Calculated properties

[r²SCAN+rVV10] C₁₃H₁₆N₄O₃ (space group P-1): bulk modulus B = 16 GPa
[DFT-r2SCAN] MoRuP (space group Pnma): bulk modulus B = 277 GPa
[DFT-r2SCAN] TiTa₂Ir₃ (space group Cmmm): bulk modulus B = 279 GPa
[r²SCAN+rVV10] LaGeI (space group P-3m1): bulk modulus B = 28 GPa
[DFT-r2SCAN] TiNi₂Pd₃ (space group Cmmm): bulk modulus B = 189 GPa
[DFT-r2SCAN] Ca₃Cu₂Al₄ (space group C2/m): bulk modulus B = 53 GPa
[r²SCAN+U] MgCo3MnO8 (space group C2): bulk modulus B = 116 GPa
[DFT-r2SCAN] CuSi₂P₃ (space group Imm2): bulk modulus B = 106 GPa
[DFT-r2SCAN] Sc₃Ru₂In (space group P4/mmm): bulk modulus B = 113 GPa
[DFT-r2SCAN] CrCuAl (space group P4/nmm): bulk modulus B = 109 GPa
[DFT-r2SCAN] Y3ReB7 (space group Cmcm): bulk modulus B = 175 GPa
[r²SCAN+rVV10] Ba4Hf3S10 (space group I4/mmm): bulk modulus B = 72 GPa
[DFT-r2SCAN] pyrite-type NiS2 (space group Pa-3): bulk modulus B = 94 GPa [expt.: bulk modulus 109 GPa (vaesite, linear P-V fit to 4 GPa, static compression)]
[r²SCAN+rVV10] C₄H₁₀Cu₂I₂N₂ (space group C2/c): bulk modulus B = 17 GPa
[DFT-r2SCAN] HfPd₄Au₄ (space group I4/mmm): bulk modulus B = 169 GPa
[r²SCAN+rVV10] MnAsSe₄ (space group C2/m): bulk modulus B = 38 GPa